Calculated properties

Ni3Si (Pm-3m), substitutional Ru on the Si site by r²SCAN => Bader charge of Ru 0.02 e, magnetic moment of Ru 1.45 μB, relaxation volume 5.2 Å³, shortest Ru-Ni distance 2.49 Å
Ta4N5 (I4/m), interstitial Ru by r²SCAN => Bader charge of Ru 0.87 e, magnetic moment of Ru 0 μB, relaxation volume 5.6 Å³, shortest Ru-N distance 2.18 Å